Compound; System; Theory; a_iso(¹⁷O) [MHz]; Axial component of the ¹⁷O hyperfine tensor, (A∥ − A_iso)/2 [MHz]; ¹⁷O NQCC [MHz]; net spin within the atom's Voronoi cell [electrons]
monoclinic HfO2; technetium atom occupying a hafnium lattice site, charge -2, spin 1/2, about C1 symmetry, nucleus: O with 3 Hf at 2.08 to 2.12 Å, 2.66 Å from the atom with the most spin; DD-PBE0 on HSE06 geometries; -33.2; -5.75; 1.50; 0.042